crystal  space group  system  theory  remark  result
clean (110) surface of molybdenum  -  C atom (bonded to H, 2 C and Zr; one of 5 alike) of intact adsorbed ZrCp(NMe2)3, 0.89 nm⁻² coverage  RPBE ΔSCF on r2SCAN+rVV10 geometries  not checked against measurements; the hole is probably overscreened in this small cell; a charge-transfer final state, so the main line may lie higher  core-level C 1s binding-energy shift (relative to C bonded to H, 2 C and Zr in gaseous ZrCp(NMe2)3, after adding the adsorbate-free surface's work function) -0.22 eV
SiO2(101) surface (α-cristobalite) bearing 4.9 OH/nm² as single silanols  -  reaction In-O-H* + Hf(NMe2)4 → In-O-Hf(NMe2)3* + HNMe2 (next cycle's ligand exchange; following O-H* + InMe3 → O-InMe2* + CH4 and then O-InMe2* + H2O → O-InMe(OH)* + CH4 and then O-InMe(OH)* + H2O → O-In(OH)2* + CH4; the grafted In is bonded to one O and one OH of the surface), in-plane supercell area 1.63 nm²  HSE06-D3(BJ)//r2SCAN+rVV10  not checked against measurements  adsorption energy before reaction (negative if bound) -2.21 eV; reaction energy from separated reactants to separated products -1.41 eV; energy of reaction from isolated reactants to isolated products, at the best site identified -1.72 eV; E(adsorbed products) − E(separated reactants), before desorption -2.82 eV; energy of desorption of the gaseous product 1.41 eV
amorphous HfO2 with 6.7 OH per nm²  -  reaction O-H* + MoO2Cl2 → O-MoO2Cl* + HCl at a full inhibitor layer of (dimethylamino)trimethylsilane (bound by SiMe3(NMe2) + H* → SiC3H9* + C2H7N; 2.5 per nm²), 1.19 nm² cell, gas at 10 Pa  transition-state theory on optB88-vdW//r2SCAN+rVV10  not checked against measurements; an unconfirmed saddle; one patch of a glass that a learned potential made; with estimated vibrations  log10(r_net / s⁻¹) per site at 250 °C, competing reactions neglected 1.9; log10(r_net / s⁻¹) per site at 400 °C, competing reactions neglected 1.3; log10(r_net / s⁻¹) per site at 550 °C, competing reactions neglected 1.0
o-Hf0.75Zr0.25O2 (Pbcn)  -  0 GPa, Hf24Zr8O64 quasirandom supercell, single configuration  DFT (PBEsol)  not checked against measurements  relative energy with respect to the ferroelectric Pca2_1 phase 74.2 meV per formula unit
monoclinic ZrHfO4  Pc  Ga(Hf)–N(O) complex, C1-symmetry defect of charge +2 at a 4-fold coordinated oxygen site, polar orthorhombic structure with alternating (001) layers of hafnium and zirconium  DFT (r2SCAN)  -  average distance between the defect N atom and 2 neighboring O atoms 1.451 Å; net spin magnetic moment 0 μB
β-Si3N4(0001) with NH2 and NH coverages of 6.0 and 6.0 nm⁻²  -  band of the rock of CH3 bonded to N (mixed with the antisymmetric N-C stretch of CH3 bonded to N; the 2nd highest in wavenumber of 4 such; 3 modes per cell) at the reacting site after the step N-H* + HfCp(NMe2)3 → N-Hf(C5H5)(NMe2)2* + HNMe2, 1.5 nm² per periodic cell  r2SCAN+rVV10  the product may have lower forms  relative contribution of the named vibration to the band 68 %
Cu atom inserted into amorphous CaMgSi2O6  -  q = +1 e, Fermi level in mid-gap, arithmetic mean over the global-minimum sites of the cells  DD-PBE0 on r2SCAN geometries  not checked against measurements; a learned potential made the glass  solution energy relative to a free Cu atom -2.67 eV
amorphous InGaZnO4 of low density (5.53 g/cm³)  -  O atom (neighbours Ga at 1.81 Å (which has 4 O), Ga at 1.88 Å (4 O), In at 2.18 Å (4 O); 3.3 Å from the defect) at an O vacancy holding one H (charge 0; as H on metal; the missing O was bonded to 2 In and 1 Zn; nearest metals In at 1.9 Å, In at 2.3 Å, Zn at 2.4 Å, In at 3.2 Å and Zn at 3.3 Å)  HSE06 on r2SCAN geometries  a learned potential made the glass; this form is never the stable one in HSE06  spin-up minus spin-down s-electron count in the atomic PAW sphere 0.007 electrons; p spin population ρ_p inside the atom's PAW sphere 0.032 electrons
reaction 3/2 [RhCl(CO)2]2(g) + 11/2 SiH4(g) → Rh3Si4(s) + 3/2 SiCl2(g) + 6 CO(g) + 11 H2(g)  -  -  optB88-vdW//rev-vdW-DF2  this method missed its lab check, putting depositions too far uphill  reaction energy (electronic) -0.52 eV; Gibbs free energy change at 200 °C for gaseous reactants and products each at 1 bar -7.98 eV; Gibbs free energy change at 300 °C for gaseous reactants and products each at 1 bar -9.37 eV; Gibbs free energy change at 400 °C for gaseous reactants and products each at 1 bar -10.78 eV
Si  -  Sn(Si)–Zn(Si) complex, charge -1, spin 1/2, about C3v symmetry, nucleus: Si with 3 Si at 2.34 to 2.35 Å and 1 Sn at 2.53 Å, 2.53 Å from the atom with the most spin, mean of 3 alike  hybrid DFT (HSE06)  -  Voronoi atomic spin population ρ 0.035 electrons; p contribution to the site's PAW-sphere spin magnetisation 0.010 electrons; d-orbital spin population in the atom's PAW sphere 0.003 electrons
bare tungsten(110)  -  reaction Mo(C6H6)2 → C12H11Mo* + H* (by C-H scission) at a full inhibitor layer of aniline (bound by aniline → C6H6N* + ½ H2; 2.0 per nm²), less one molecule per cell,, 10 Pa gas pressure, 1.48 nm² cell  transition-state theory on optB88-vdW//r2SCAN+rVV10  not checked against measurements; a structure isn't fully relaxed; an unconfirmed saddle; with estimated vibrations  decadic logarithm of the reaction probability per incident molecule at 250 °C 0.0
amorphous GeSe2  -  reaction Se-Se + HF → Se-F + H-Se of one molecule with one Se-Se bond, at one 2.41 Å bond picked for a low transition state and for a low product, with the attacked Se bonded to 1 Ge and 1 Se, and the leaving Se to 1 Ge and 1 Se at an angle of 86° to the bond, at the transition state  r2SCAN+rVV10  a learned potential made the glass  Bader atomic charge Q of the attacked selenium centre 0.06 e; Bader charge q(Se) of the leaving atom -0.48 e; Bader charge of the fluorine from the molecule -0.69 e; Bader effective charge of the H atom that undergoes transfer 0.29 e
clean GaN(000-1)-2×2 with Ga adatoms  -  reaction Al(CH3)3(g) → Al(CH3)2* + CH3* (dissociative adsorption; Al(CH3)2 goes to the N rest atom and CH3 to the Ga adatom) at an adatom and the nearest rest atom (bare Ga and bare N), 1.05 nm² cell  RPBE//r2SCAN+rVV10  r2SCAN+rVV10 missed its lab check on barriers; a barrierless path may exist  E_a from the adsorbed state 0.03 eV; saddle-point energy relative to the separated reactants -1.18 eV; reverse activation energy 1.33 eV
amorphous InZnO_x (In/Zn = 1/2)  -  In atom (with a share of the trapped electrons; neighbours O at 2.07, 2.11, 2.26 and 2.33 Å; nearest metal In at 3.05 Å; 2.78 Å from the defect) at interstitial H (charge -1; as a hydroxyl; nearest metals Zn at 2.4 Å, Zn at 2.5 Å, In at 2.6 Å, In at 2.6 Å and In at 2.8 Å)  LAK on r2SCAN geometries  such values missed their lab check, which had only other elements; a learned potential made the glass; it may ionize in a larger cell; metals trap two of the electrons, and in HSE06 such forms are almost never as stable as charge +1; includes a lasting rearrangement of the glass; the sign means little, as η is near 1  quadrupole coupling constant C_Q of ¹¹⁵In 225 MHz; EFG tensor asymmetry 0.88
SiCO glass without hydrogen (carbon content 9 at.%, represented by Si42C10O64)  -  one Ar atom, bottleneck geometry for a single cell: centre to nearest atom of the empty glass 2.33 Å, ring composition 10 Si, 1 C and 9 O, shortest guest–glass separation Ar···O 2.57 Å  r2SCAN on r2SCAN+rVV10 geometries  not checked against measurements; the glass is a bond-switching model  permeation barrier (highest point on the lowest-barrier path through the glass, relative to the free gas) 1.12 eV; energy barrier for diffusion along the easiest path through the glass (highest point minus lowest-energy site) 1.21 eV
reaction TiI* → Ti* + I* on Si/Ti-terminated C54-TiSi2(131) (axes a < b < c)  -  -  harmonic transition-state theory on r2SCAN+rVV10//rev-vdW-DF2  the same calculation in rev-vdW-DF2 missed its lab check on barriers  log10 of the forward rate constant in s⁻¹ at 200 °C 4.1; log10 of the forward rate constant in s⁻¹ at 300 °C 5.5; log10 of the forward rate constant in s⁻¹ at 400 °C 6.5; lg(k_rev/s⁻¹) at 300 °C, site-normalised, unit coverages 12.5
the gas-phase dissociation SiH3 → SiH2 + H  -  -  CCSD(T)//ωB97X-D3(BJ)  not checked against measurements  BDE at 0 K 2.93 eV
ZnO  -  N(O)–N(O) complex, lowest-energy configuration for each charge state  DFT (r2SCAN)  the pair may not be bound; not checked against measurements  algebraically smallest eigenvalue of P_ij, the elastic dipole tensor, in the -2 charge state with E_F at the valence-band edge (positive if the crystal expands) 0.3 eV; intermediate principal double-force moment of the defect (elastic dipole, positive = expansive), charge -2, Fermi level at the top of the valence band 1.1 eV; largest elastic dipole eigenvalue at charge -2, Fermi energy at the valence-band maximum (positive if the lattice expands) 1.8 eV
Hf2Si2O5N2 glass  -  reaction Hf-N + H2O → Hf-OH + H-N of one molecule with one Hf-N bond, averaged over 3 representative bonds  PBE0-D3(BJ) on r2SCAN+rVV10 geometries  the same calculation in r2SCAN+rVV10 missed its lab check on reaction energies; a learned potential made the glass; the search is unsure in glasses with a metal; many such bonds gave no path; at some sites the attacked bond doesn't fully break  reaction energy relative to the gas-phase molecule and the pristine glass (negative = exothermic) 0.33 eV
the gas-phase oxidative addition Co(CO)3 + Si2H6 → Co(SiH3)2(CO)3  -  -  r2SCAN-D4//ωB97X-D3(BJ)  the same calculation in ωB97M-V missed its lab check on transition metals' reaction enthalpies; the bond is only partly broken in the product  298 K reaction enthalpy -88.4 kJ/mol
the reaction CH3C(CH)O* → CH3CCH* + O* on N/Ti-terminated TiN(100)  -  -  harmonic transition-state theory on RPBE//rev-vdW-DF2  -  log10 of the forward rate constant in s⁻¹ at 200 °C -0.9; log10 of the forward rate constant in s⁻¹ at 300 °C 1.7; log10 of the forward rate constant in s⁻¹ at 400 °C 3.6; lg(k_rev/s⁻¹) at 300 °C, site-normalised, unit coverages 10.6
the 180° domain wall on (10-10) in wurtzite Ga0.750In0.250N  -  the zigzag inversion boundary IDB*, one random arrangement of 216 sites  LDA on r2SCAN+rVV10 geometries  not checked against measurements  domain wall energy 294 mJ/m²; mean areal energy barrier for flat-wall motion over one step 529 mJ/m²
elementary step *SiCl3I → *SiCl3 + *I over Sc/Si-terminated ScSi(010) (lattice parameters ordered c < a < b)  -  -  optB88-vdW//rev-vdW-DF2  the same calculation in rev-vdW-DF2 missed its lab check; it probably has a faster way to split; no saddle, as the path falls straight to the products; a reactant or product has no intact minimum  E_max of the proposed path vs. gas-phase reactant -3.56 eV
the gas-phase ion-pair formation e⁻ + GeCl(NH2)3 → Ge(NH2)3⁺ + Cl⁻ + e⁻  -  -  CCSD(T)//ωB97X-D3(BJ)  not checked against measurements  thermochemical threshold at 0 K 6.79 eV
YSi  Cmcm  interstitial Si, in an open site, not as a dumbbell, lowest such form found  r2SCAN + dilute-defect thermodynamics with r2SCAN vibrations  not checked against measurements; uses lower magnetic states in which it wasn't relaxed  base-10 logarithm of the equilibrium number of defects per lattice site at 400 °C in the stoichiometric compound -22.3; log10 of the equilibrium defect concentration per lattice site at 400 °C with 0.2 at.% excess Si -14.3; log10 of the equilibrium defect concentration per lattice site at 400 °C with 0.2 at.% excess Y -34.8
gas-phase reaction SeHF → SeH + F  -  -  CCSD(T)//PBE0-D3(BJ)  -  bond dissociation enthalpy, ΔH_298 313.5 kJ/mol
La-doped polar orthorhombic Hf0.5Zr0.5O2 (Pca2₁) with La on 6.25% of cation sites and charge-compensating vacancies on 1.56% of O sites  -  0 GPa, Hf15Zr15La2O63 quasirandom supercell, single configuration  r2SCAN+rVV10  -  V/N_cation 34.17 Å3; ⟨δ_polar⟩ of the anions from fluorite sites 0.277 Å
hydrogenated amorphous silicon nitride (SiN:H) with 20% H (modelled as Si44N62H26)  -  reaction Si-H + H2O → Si-OH + H2 of one molecule with one Si-H bond, lowest found in a search over such bonds  rev-vdW-DF2 on r2SCAN+rVV10 geometries  barely checked against measurements; the glass is a bond-switching model; probably about 0.2 eV too low, to judge by coupled cluster on molecules  transition-state energy relative to the gas-phase molecule and pristine glass 0.70 eV
cubic Cu  Fm-3m  N bound to a monovacancy, N coordination: 5 Cu, incl. E_f(vacancy), N source: N2 gas  RPBE on rescaled r2SCAN geometries  not checked against measurements  E_sol (no ZPE) 3.01 eV; E_sol incl. r2SCAN ZPE 3.03 eV
a-InGaZnO (In:Ga:Zn = 2:3:1)  -  O atom (bonded to 2 In, 1 Ga and 1 Zn; 3.24 Å from the defect) at an O vacancy (charge 0; the missing O was bonded to 2 In and 1 Ga; nearest metals In at 2.2 Å, In at 2.3 Å, Ga at 2.9 Å, In at 3.0 Å and Zn at 3.4 Å)  DFT (r2SCAN)  such values missed their lab check; a learned potential made the glass; it may ionize in a larger cell  ¹⁷O NMR quadrupolar coupling parameter C_Q -2.97 MHz; EFG tensor asymmetry 0.39
CH3F* → CH3* + F* on the Si-terminated tetragonal MoSi2(112) surface  -  -  harmonic transition-state theory on r2SCAN+rVV10//rev-vdW-DF2  the same calculation in rev-vdW-DF2 missed its lab check on barriers; a structure isn't fully relaxed  log10 of the forward rate constant in s⁻¹ at 200 °C 7.6; log10 of the forward rate constant in s⁻¹ at 300 °C 8.4; log10 of the forward rate constant in s⁻¹ at 400 °C 8.9; lg(k_rev/s⁻¹) at 300 °C, site-normalised, unit coverages -19.1; log₁₀ of the surface reaction probability per collision from the gas phase at 300 °C -3.8
a-Al2O3 with a surface OH coverage of 7.2 per nm²  -  reaction O-H* + Si2H6 → O-SiH3* + SiH4, 10 Pa gas pressure, 1.11 nm² cell  transition-state theory on ωB97M-V//r2SCAN+rVV10  r2SCAN+rVV10 missed its lab check on sticking probabilities; includes a surface proton's move; one patch of a glass that a learned potential made; other bonds change too; the slab has a lower form  log10(r_net / s⁻¹) per site at 150 °C, competing reactions neglected -4.1; log10(r_net / s⁻¹) per site at 250 °C, competing reactions neglected -3.3; log10(r_net / s⁻¹) per site at 350 °C, competing reactions neglected -2.8; log10(r_net / s⁻¹) per site at 450 °C, competing reactions neglected -2.4